PBEsol predicts that cadmium replacing silicon (site 5 of 5) in 15R-silicon carbide (space group R3m) (1-in-35 replacement) has a total magnetic moment per cell of 1.986 μ_B and a largest on-site spin moment of 0.184 μ_B.

HSE06 gives AgHgSI (space group Pmma) a calculated band gap E_g of 2.27 eV.

PBEsol predicts that a (110) film of CrRuIrGa (about 10 Å thick, with Mo for the outermost Cr) has a workfunction of 4.82 eV.

r2SCAN gives sulfur replacing oxygen in cubic rhenium trioxide (1-in-24 replacement) (remark: doubtful) a substitution energy of 3.82 eV.

HSE06 gives Cd6S5Se (space group C222) a volume per atom of 26.0 Å³ per atom.

HSE06 gives the (11-20) surface of LiBaP (space group P63/mmc) (9.0 Å film) an average nearest-neighbor distance ⟨d_NN⟩ of 2.692 Å, a height difference between the highest and lowest nuclei in the film of 6.803 Å and a shortest interatomic distance of 2.345 Å.

HSE06 predicts that NbAgIn2 (space group P4/mmm) has an average DOS within approximately ±0.4 eV of the Fermi level of 0.230 states/eV per atom.

HSEsol predicts that MnNi5 (space group Cmmm) has an average DOS within approximately ±0.2 eV of the Fermi level of 0.289 states/eV per atom, an electron spin polarization in an energy window around E_F of -17.60 % and a largest on-site spin moment of 3.823 μ_B.

r2SCAN predicts that Pd3PtO2Cl4 (space group C2/m) has a density of 5.642 g cm⁻³, an average nearest-neighbor distance ⟨d_NN⟩ of 2.144 Å, a length of lattice vector a of 11.72 Å, a unit-cell parameter b of 6.408 Å, a cell length c of 6.414 Å and a lattice angle β of the conventional cell of 122.8 °.

M06-SX predicts that Tl2MnGeCl6 (space group R-3) (remark: not the ground state) has a calculated largest eigenvalue gap in the neighborhood of the Fermi level of 3.654 eV, a calculated ε(lowest unoccupied) − ε(highest occupied) of 3.654 eV and a largest on-site spin moment of 4.598 μ_B.

MACE-MPA-0 (machine-learned potential) predicts that Sc5As4Se (space group Immm) has a ΔE_f of -1.46 eV atom⁻¹.

MACE-MPA-0 (machine-learned potential) predicts that cadmium replacing gallium in RuPdGaAl (space group Pmmm) (1-in-8 replacement) has a substitution energy of 1.30 eV.

r2SCAN gives tin replacing arsenic (next to 2 Bi and 4 Sb) in BiSbAs2 (space group Pm) (1-in-16 replacement) an average DOS within approximately ±0.4 eV of the Fermi level of 0.159 states/eV per atom.

N12 gives TiTaMoCo (space group F-43m) a mean Fermi speed of 3.077 10⁵ m/s.

PBEsol predicts that the (10-10) surface of KNa2 (space group P63/mmc) (12.7 Å film) has a workfunction of 2.46 eV.

HSE06 gives ZrInTe (space group P4/nmm) an average DOS within approximately ±0.4 eV of the Fermi level of 0.418 states/eV per atom.

HSE06 gives Ag4Zn2Ga5 (space group C2/m) a calculated band gap E_g of 0.00 eV.

PET-OMat-S (machine-learned potential) gives the (100) surface plane of CaIrNiP2 (space group I-4m2) (7.9 Å thick) an E_surf of 0.87 J/m^2.

HSE06 predicts that the (110) surface plane of Heusler ScNi2Al (6.3 Å thick) (remark: doubtful) has an average DOS within approximately ±0.2 eV of the Fermi level of 0.547 states/eV per atom.

HSE06 predicts that CsLiGeF6 (space group C2) has a calculated band gap E_g of 8.45 eV.

PET-MAD-S 1.6 (machine-learned potential) predicts that Ag8AlGa3 (space group Cm) has a G_VRH of 13.91 GPa, an aggregate Young's modulus Y (VRH) of 39.36 GPa, a highest Γ-point phonon frequency of the simulation cell of 209.1 cm-1, an E_mix (ref. Ag2Al and Ag2Ga, both Cmmm) of 2.769 meV atom⁻¹, a polycrystalline Poisson's ratio ν (Hill average) of 0.414 and a longitudinal wave speed c_L in a polycrystal of 3.251 km/s.

HSE06 gives the (11-20) surface plane of SrPdNiZn (space group R3m) (6.4 Å thick) an average DOS within approximately ±0.2 eV of the Fermi level of 0.467 states/eV per atom.

HISS predicts that the (11-20) surface of MgTiN2 (space group R-3m) (4.5 Å film) (remark: doubtful: it includes the strain energy of another functional's geometry) has an E_surf of 3.28 J/m^2.

HSE06 gives GaAl2PSb2 (space group P3m1) a calculated largest eigenvalue gap in the neighborhood of the Fermi level of 0.367 eV and a calculated ε(lowest unoccupied) − ε(highest occupied) of 0.367 eV.

HSE06 predicts that ZrRuPdGa (space group I-4m2) has a calculated band gap E_g of 0.00 eV.

HSE06 predicts that silicon replacing germanium in La4GeAs2 (space group I-42d) (1-in-4 replacement) has a substitution energy of 0.40 eV.

LDA predicts that Ge2Si3C3 (space group Pm) has an average DOS within approximately ±0.4 eV of the Fermi level of 0.172 states/eV per atom.

HSE06 gives MgHg2ZnS4 (space group R3m) a volume per atom of 23.6 Å³ per atom.

AM05 predicts that Ti2MoWAg6Al6 (space group Fmmm) (remark: doubtful: it includes the strain energy of another functional's geometry) has an E_mix (ref. TiMoAg3Al3 and TiWAg3Al3, both Pmmm) of -0.424 meV atom⁻¹.

LDA gives neutral antisite magnesium on the silicon sublattice in MgAg2SiS4 (space group I-42m) (relative to the pure elements, supercell of 32 atoms) (remark: doubtful: it includes the strain energy of another functional's geometry) an energy of formation of 0.84 eV.

r2SCAN+rVV10 predicts that the (001) surface plane of Fe4Pt3Pd2 (space group C2/m) (7.7 Å thick) has an E_surf of 2.41 J/m^2.

r2SCAN predicts that the (110) surface plane of MoCo3Al2 (space group P4/mmm) (5.8 Å thick) has a workfunction of 4.73 eV.